1T-platinum(IV) sulfide (P3̄m1), [112̄0]–[0001] shear strain: +2.25% | GFN1-xTB (tight binding) (remark: doubtful: it relaxed to a cell whose proportions differ from the given one's by over 8%) | total energy per atom referenced to zero strain: -164.9 meV/atom | shear stress component: 3.744 GPa
VZrHfS₆ (P3m1), [112̄0]–[11̄00] shear strain: +6.75% | MACE-MPA-0+D3(BJ) (machine-learned potential) | total energy per atom referenced to zero strain: 13.76 meV/atom | shear stress component: 3.509 GPa
Mg4Mo3WN8 (Imm2), -1% biaxial strain in the (001) plane | MACE-MPA-0 (machine-learned potential) | total energy per atom referenced to zero strain: 2.558 meV/atom | half-trace of the in-plane stress tensor (compression negative): -4.103 GPa
Sc₂CdCs₄Cl₁₂ (R3̄m), [112̄0]–[11̄00] shear strain: +3.38% | r2SCAN | total energy per atom referenced to zero strain: 1.392 meV/atom | shear stress component: 0.441 GPa
Sn₂MoZrS₈ (C2/m), -2.4% uniaxial strain parallel to [100] | PET-MAD-S 1.6 (machine-learned potential) | total energy per atom referenced to zero strain: 3.082 meV/atom | uniaxial stress σ (positive in tension): -1.747 GPa
Al₃Ga₂InN₆ (P3m1), -0.75% equibiaxial strain in (0001) | PBEsol | total energy per atom referenced to zero strain: 1.688 meV/atom | half-trace of the in-plane stress tensor (compression negative): -2.996 GPa
Pt₆IrMn (I4/mmm), +2.4% equibiaxial strain in (001) | PET-OMat-S (machine-learned potential) | total energy per atom referenced to zero strain: 11.88 meV/atom | half-trace of the in-plane stress tensor (compression negative): 5.087 GPa
Cd₂UO₅ (C2/c), +1% equibiaxial strain in (001) | PET-MAD-S 1.6 (machine-learned potential) | total energy per atom referenced to zero strain: 0.961 meV/atom | half-trace of the in-plane stress tensor (compression negative): 1.099 GPa